First-principles data

Formula & Symmetry & Method & Remark & Net moment [μB per atom] \\
\hline
monoclinic Tb2O3 & - & DFT-r2SCAN & 4f moments left out & 0.0 \\
HgZn15Si16N32 & P1 & r²SCANh & - & 0.0 \\
Y3BiS6 & Ia-3 & DFT-r2SCAN & - & 0.0 \\
BaCu2O2 & I4_1/amd & DFT-r2SCAN & - & 0.0 \\
Ni3ZnGa2 & P6/mmm & DFT-r2SCAN & - & 0.0 \\
Zr7Te6 & Immm & r²SCAN+rVV10 & - & 0.0 \\
Sr3GeO4(O2) & Cmc21 & r²SCAN+rVV10 & - & 0.0 \\
Ti4C3Bi & P6_3/mmc & DFT-r2SCAN & - & 0.0 \\
CuCrO4 & Cmcm & DFT-r2SCAN & - & 0.0 \\
GaCl3 & Cmce & optB86b-vdW & - & 0.0 \\
CdZn3O4 & Pmn21 & r²SCAN+rVV10 & - & 0.0 \\
rutile-type ZrO2 & P42/mnm & r²SCAN+rVV10 & - & 0.0 \\
Ba3AgTeO6F & P2_1/m & DFT-r2SCAN & - & 0.0 \\
Ni2RhSb2Te2 & P-3m1 & DFT-r2SCAN & - & 0.0 \\
Pb12Ti10NbTcO36 & Fmm2 & DFT-r2SCAN & - & 0.0 \\
YSc4N5 & R-3m & DFT-r2SCAN & - & 0.0 \\
Mn2Fe3Si5 & P4/mnc & DFT-r2SCAN & the magnetic order is undecided & 0.1 \\
Ni9Pt & I4/mmm & DFT-r2SCAN & - & 0.7 \\
HfSb2S5 & R-3m & r²SCAN+rVV10 & - & 0.0 \\
KBaBi6 & Fm-3m & DFT-r2SCAN & - & 0.0 \\
Be3ReO2(OH)N2 & Pm & r²SCAN+rVV10 & - & 0.0 \\
YIn2O2 & R-3m & DFT-r2SCAN & - & 0.0 \\
LaCo2 & P6/mmm & DFT-r2SCAN & - & 0.0 \\
GdNi7O12 & Im-3 & DFT-r2SCAN & the magnetic order is undecided & 0.0 \\